First-principles data

## NbPd3Zn2(110) surface (space group P4/mmm), 8.0 Å slab
DFT (r2SCAN) results
surface energy per unit area: 1.82 J/m^2

## Sc5MnCu4(110) surface (space group P4/mmm), 6.7 Å slab
HISS results
remark: doubtful: it includes the strain energy of another functional's geometry
surface energy per unit area: 1.39 J/m^2